First-principles data

formula & symmetry & case & functional & remark & result & experiment \\
\hline
Ti$_2$SnPtSe$_8$ & #10 & - & MGGAC & - & density of states within about 0.4 eV of the Fermi level 0.158 states/eV per atom & - \\
Ga$_4$InAlAu$_2$La$_2$ & Pmm2 & - & LDA & - & theoretical band gap 0.00 eV & - \\
BaMgF$_4$ & #63 & uniaxially strained by +2% along [010] & HSE06 & - & lattice constant a 4.160 Å; lattice constant b 14.82 Å; lattice constant c 5.734 Å; density 4.466 g/cm³; mean distance to the nearest neighbour 2.084 Å; shortest distance from Ba to its first shell of neighbours 2.615 Å & unstrained BaMgF4 (orthorhombic, Cmc21): density = 4.539 g/cm³ (293 K, X-ray density) \\
tetragonal perovskite SnTiO$_3$ & - & - & WC & - & formation energy -2.36 eV per atom & - \\
WC-type MoC & - & biaxially strained by +1.5% in the (0001) plane & mBEEF & - & volume 10.4 Å³ per atom & - \\
InGa$_4$Al$_2$Sb$_7$ & #160 & - & r2SCAN & - & theoretical smallest direct gap 0.215 eV & - \\
Y$_2$TiAu$_6$ & #191 & - & PBEsol+DMFT & - & theoretical band gap 0.00 eV & - \\
Mg$_2$Zr$_2$NiPdIn$_2$ & #115 & - & LDA & doubtful: it includes the strain energy of another functional's geometry & formation energy -0.34 eV per atom & - \\